Calculated properties

With HISS, we obtain for an O₂_i molecule in a-In-Ga-Zn-O at an In:Ga:Zn atomic ratio of 3:2:1 (mean over sites beside voids) (remark: a learned potential made the glass; not checked against measurements, and a related check on crystals missed) an effective correlation energy U of 0.33 eV.

Calculations on nitrogen incorporated in place of oxygen in an amorphous InGaZnO₄ network quenched at 270 kelvin per picosecond (at an O site originally bonded to Ga at 1.82 Å, In at 2.14 Å, In at 2.32 Å) with HISS (remark: a learned potential made the glass; not checked against measurements, and a related check on crystals missed; a single hole may be bound too weakly; one site in one model) yield an effective correlation energy U of -0.41 eV.

Calculations on H_i in the interfacial region of HfO₂ on Si(001) (7.9 Å into the Si from interface 2, the lower (001) face of Si against HfO2, bonded to 2 Si at charge +1, bonded to 1 Si at charge -1) with HSE06 (remark: one site in one model; its depth differs with its charge; this method missed its lab check) yield an effective correlation energy U (negative for negative-U behavior), charge state 0 of -0.19 eV.

With HISS, we obtain for the O-site N dopant in amorphous InGaZnO (In/Ga/Zn = 3/1/1) (at an O site originally bonded to Zn at 2.00 Å, Zn at 2.06 Å, In at 2.12 Å, In at 2.21 Å) (remark: a learned potential made the glass; not checked against measurements, and a related check on crystals missed; a single hole may be bound too weakly; one site in one model) an effective correlation energy U of -0.10 eV.

With HSE06, we obtain for the O-site N dopant in amorphous InGaZnO (In/Ga/Zn = 1/1/4) (at an O site originally bonded to Ga at 1.83 Å, Zn at 1.98 Å, In at 2.05 Å) (remark: a learned potential made the glass; not checked against measurements, and a related check on crystals missed; a single hole may be bound too weakly; one site in one model) an effective correlation energy U of 0.15 eV.

Calculations on substitutional N on the O site in amorphous In-Zn-O (In:Zn = 1:2) (at an O site originally bonded to Zn at 1.93 Å, Zn at 2.07 Å, Zn at 2.07 Å, Zn at 2.15 Å, Zn at 2.16 Å) with HSE06 (relaxed in HSE06) (remark: a learned potential made the glass; not checked against measurements, and a related check on crystals missed; one site in one model) yield an effective correlation energy U of -0.25 eV.

Calculations on substitutional N on the O site in amorphous Ga-Zn-O (Ga:Zn = 1:5) (at an O site originally bonded to Zn at 1.85 Å, Zn at 1.94 Å, Zn at 2.02 Å, Zn at 2.44 Å) with HISS (remark: a learned potential made the glass; not checked against measurements, and a related check on crystals missed; a single hole may be bound too weakly; one site in one model; includes a lasting rearrangement of the glass) yield an effective correlation energy U of 0.27 eV.

With TASK, we obtain for oxygen vacancy near the a-SiO₂/a-InGaZnO₄ interface (model 2) (5.7 Å into the amorphous SiO2 from interface 1, at a site bonded to 2 Si) (remark: one site in one model; the same calculation in HSE06 missed its lab check) an effective correlation energy U (negative for negative-U behavior), charge state +1 of -2.68 eV.

With HSE06, we obtain for interstitial H near the a-HfO₂/a-SiO₂ interface (2.3 Å into the amorphous SiO2 from interface 2, bonded to 1 O at charge +1, bonded to 1 Si at charge -1) (remark: one site in one model; includes a wider rearrangement of the stack; the H stays a proton, with its electrons on the stack's own atoms; not converged with the cell's size; its depth differs with its charge; this method missed its lab check) an effective correlation energy U (negative for negative-U behavior), charge state 0 of -2.77 eV.

With DD-PBE0, we obtain for N on O's site in amorphous In-Ga-Zn oxide (In:Ga:Zn = 10:1:1) (mean over sites) (remark: a learned potential made the glass; not checked against measurements, and a related check on crystals missed; a single hole may be bound too weakly) an effective correlation energy U of 0.03 eV.

Calculations on N on O's site in amorphous In-Zn oxide (In:Zn = 1:3) (at an O site originally bonded to Zn at 1.92 Å, Zn at 2.15 Å, In at 2.17 Å, In at 2.43 Å) with HSE06 (remark: a learned potential made the glass; not checked against measurements, and a related check on crystals missed; a single hole may be bound too weakly; one site in one model; includes a lasting rearrangement of the glass) yield an effective correlation energy U of -0.42 eV.

With HSE06 (relaxed in HSE06), we obtain for a-In-Ga-Zn-O (In:Ga:Zn = 5:1:6) containing an O_i defect (at a site where it rests at charge 0 as a peroxide ion, with O bonded to Zn at 1.97 Å, Zn at 1.99 Å, and O bonded to In at 2.15 Å, In at 2.24 Å) (remark: a learned potential made the glass; not checked against measurements, and a related check on crystals missed; one site in one model) an effective correlation energy U of -0.91 eV.

With HSE06, we obtain for a Si vacancy near the interface of SiO2 on 4H-SiC(11-20) (3.8 Å into the 4H-SiC from interface 2, at a site bonded to 4 C) (remark: one site in one model; this method missed its lab check) an effective correlation energy U (negative for negative-U behavior), charge state -2 of 0.52 eV and an effective correlation energy U (negative for negative-U behavior), charge state -3 of 0.55 eV.

With r2SCAN, we obtain for O_i in a-In-Ga-O (In:Ga = 2:1) (at a site where it rests at charge 0 as a peroxide ion, with O bonded to Ga at 2.03 Å, In at 2.17 Å, In at 2.58 Å, and O bonded to Ga at 2.13 Å, In at 2.23 Å) (remark: a learned potential made the glass; not checked against measurements, and a related check on crystals missed; a single hole may be bound too weakly; one site in one model) an effective correlation energy U of -1.05 eV.

Calculations on an O vacancy near the SiO₂/GaN interface, polar faces of GaN (0.7 Å into the amorphous SiO2 from interface 1, the Ga face, (0001), of GaN against SiO2, at a site bonded to 2 Ga + 1 Si) with r2SCAN (remark: one site in one model; the same calculation in HSE06 missed its lab check) yield an effective correlation energy U (negative for negative-U behavior), charge state +1 of -0.39 eV and an effective correlation energy U (negative for negative-U behavior), charge state 0 of 1.68 eV.

Calculations on a peroxide-type STH defect (q = +2) in a-InGaZnO (In/Ga/Zn = 2/1/1) (on atoms within a few Å of an O site at the top of the valence band, originally bonded to Zn at 1.92 Å, In at 2.06 Å, In at 2.13 Å) with r2SCAN (remark: a learned potential made the glass; not checked against measurements, and a related check on crystals missed; a single hole may be bound too weakly; one site in one model) yield an effective correlation energy U of 0.06 eV.

Calculations on self-trapped holes (peroxide, charge state +2) in amorphous In-Ga-O (In:Ga = 1:2) (on atoms within a few Å of an O site at the top of the valence band, originally bonded to Ga at 1.85 Å, Ga at 1.89 Å, Ga at 1.92 Å) with HSE06 (relaxed in HSE06) (remark: a learned potential made the glass; not checked against measurements, and a related check on crystals missed; one site in one model) yield an effective correlation energy U of -0.86 eV.

With r2SCAN, we obtain for an unsaturated bond on a Si atom bonded to three C atoms, close to the interface of Al₂O₃ on 4H-SiC(0001) (0.9 Å into the 4H-SiC from interface 1, the Si face, (0001), of 4H-SiC against Al2O3) (remark: one site in one model; the same calculation in HSE06 failed its lab check) an effective correlation energy U (negative for negative-U behavior), charge state 0 of 0.98 eV.

With HISS, we obtain for substitutional N on the O site in amorphous Ga-Zn-O (Ga:Zn = 1:1) (at an O site originally bonded to Ga at 1.80 Å, Zn at 1.85 Å, Zn at 1.96 Å) (remark: a learned potential made the glass; not checked against measurements, and a related check on crystals missed; a single hole may be bound too weakly; one site in one model) an effective correlation energy U of 0.82 eV.

Calculations on vacant O site near the boundary between non-crystalline Al₂O₃ and non-crystalline InGaZn₄O₇ (1.0 Å into the amorphous InGaZn4O7 from interface 1, at a site bonded to 1 Al + 2 Ga + 1 Zn) with HISS (remark: one site in one model; not converged with the cell's size; a lower structure may be missing; the same calculation in HSE06 missed its lab check) yield an effective correlation energy U (negative for negative-U behavior), charge state +1 of -1.49 eV.

With HSE06 (relaxed in HSE06), we obtain for O_i in a-In-Ga-O (In:Ga = 1:5) (at a site where it rests at charge 0 as a peroxide ion, with O bonded to Ga at 1.91 Å, Ga at 2.07 Å, and O bonded to Ga at 1.98 Å, Ga at 2.29 Å) (remark: a learned potential made the glass; not checked against measurements, and a related check on crystals missed; one site in one model) an effective correlation energy U of -0.55 eV.

Calculations on an O vacancy near the interface of Al2O3 on cation-terminated In0.5Ga0.5As(001) (5.8 Å into the amorphous Al2O3 from interface 2, the lower cation-terminated (001) face of In0.5Ga0.5As against Al2O3, at a site bonded to 3 Al) with r2SCAN (remark: one site in one model; a nearby site is lower; a lower state of another sort isn't counted; not converged with the cell's size; a lower structure may be missing; the same calculation in HSE06 missed its lab check) yield an effective correlation energy U (negative for negative-U behavior), charge state +1 of 0.25 eV.

With HISS, we obtain for an O vacancy near the interface of amorphous HfO2 on monolayer MoS2 (4.2 Å into the amorphous HfO2 from interface 1, at a site bonded to 3 Hf) (remark: one site in one model; a lower structure may be missing; the same calculation in HSE06 missed its lab check) an effective correlation energy U (negative for negative-U behavior), charge state +1 of -0.02 eV.

Calculations on interstitial H at the interface between SiO₂ and Si₀.₇₅Ge₀.₂₅(110) strained to the Si lattice (5.2 Å into the amorphous SiO2 from interface 2, bonded to 1 O at charge +1, bonded to 1 Si at charge -1) with r2SCAN (remark: one site in one model; the same calculation in HSE06 missed its lab check) yield an effective correlation energy U (negative for negative-U behavior), charge state 0 of -0.98 eV.

Calculations on self-trapped holes (peroxide, charge state +2) in amorphous Ga-Zn-O (Ga:Zn = 5:1) (on atoms within a few Å of an O site at the top of the valence band, originally bonded to Ga at 1.81 Å, Zn at 1.88 Å, Zn at 1.96 Å) with HSE06 (remark: a learned potential made the glass; not checked against measurements, and a related check on crystals missed; a single hole may be bound too weakly; one site in one model) yield an effective correlation energy U of 0.24 eV.

Calculations on interstitial O near the a-HfO₂/a-InGaZnO₄ interface (3.9 Å into the amorphous HfO2 from interface 1, bonded to 3 Hf + 1 O at charge +2, bonded to 3 Hf at charge -2) with TASK (remark: one site in one model; includes a wider rearrangement of the stack; the defect moves or rebonds away from this site; not converged with the cell's size; its depth differs with its charge; the same calculation in HSE06 missed its lab check) yield an effective correlation energy U (negative for negative-U behavior), charge state -1 of -0.82 eV.

Calculations on Si₂N₂O/Si(001) interface with a nearby oxygen vacancy (1.8 Å into the amorphous Si2N2O from interface 2, at a site bonded to 2 Si) with TASK (remark: one site in one model; a lower state of another sort isn't counted; the same calculation in HSE06 missed its lab check) yield an effective correlation energy U (negative for negative-U behavior), charge state +1 of 0.63 eV.

With HSE06, we obtain for vacant O site near the boundary between non-crystalline Al₂O₃ and non-crystalline In₃GaZn₂O₈ (5.2 Å into the amorphous Al2O3 from interface 1, at a site bonded to 4 Al) (remark: one site in one model; a nearby site is lower; a lower state of another sort isn't counted; a lower structure may be missing; this method missed its lab check) an effective correlation energy U (negative for negative-U behavior), charge state +1 of -0.73 eV.

With DD-PBE0, we obtain for self-trapped holes (a peroxide at charge +2) in amorphous In-Ga oxide (In:Ga = 3:1) (on atoms within a few Å of an O site at the top of the valence band, originally bonded to In at 2.03 Å, In at 2.05 Å, In at 2.21 Å) (remark: a learned potential made the glass; not checked against measurements, and a related check on crystals missed; a single hole may be bound too weakly; one site in one model; a lower form of another sort isn't counted) an effective correlation energy U of -0.93 eV.

With HSE06, we obtain for O_i in a-In-Zn-O (In:Zn = 2:1) (at a site where it rests at charge 0 as a peroxide ion, with O bonded to In at 2.07 Å, In at 2.37 Å, and O bonded to Zn at 2.02 Å, In at 2.26 Å, In at 2.28 Å) (remark: a learned potential made the glass; not checked against measurements, and a related check on crystals missed; a single hole may be bound too weakly; one site in one model; includes a lasting rearrangement of the glass) an effective correlation energy U of -0.83 eV.

Calculations on substitutional N on the O site in amorphous In-Ga-O (In:Ga = 1:1) (at an O site originally bonded to Ga at 1.88 Å, Ga at 1.93 Å, In at 2.17 Å) with DD-PBE0 (remark: a learned potential made the glass; not checked against measurements, and a related check on crystals missed; a single hole may be bound too weakly; one site in one model) yield an effective correlation energy U of -0.43 eV.

With HISS, we obtain for self-trapped holes (a peroxide at charge +2) in amorphous In-Ga-Zn oxide (In:Ga:Zn = 4:1:1) (on atoms within a few Å of an O site at the top of the valence band, originally bonded to Zn at 1.91 Å, Zn at 1.91 Å, In at 2.12 Å) (remark: a learned potential made the glass; not checked against measurements, and a related check on crystals missed; a single hole may be bound too weakly; one site in one model) an effective correlation energy U of -0.79 eV.